Formula, System, Method, Al-C distance (bond that the reaction forms) [Å], Al-C Mayer bond order (bond that the reaction forms)
product complex of the gas-phase ligand exchange Al(CH3)2Cl + Al(N(CH3)2)3 → Al(N(CH3)2)(CH3)Cl + Al(N(CH3)2)2(CH3), S = 0, ωB97X-D3(BJ), 1.96, 1.20